Simulation summary

| Compound | Space group | Case | Method | Distance from the Si atom to its nearest neighbour, Te (charge +1) [Å] | Displacement of the Si atom from the lattice site (charge +1) [Å] | Distance from the Si atom to its nearest neighbour, Te (charge -1) [Å] | Displacement of the Si atom from the lattice site (charge -1) [Å] |
|---|---|---|---|---|---|---|---|
| BiSbTe3 | P2/m | point defect Si(Sb), atomically ordered alloy | DD-RSH-CAM | 2.55 | 0.79 | 2.76 | 0.03 |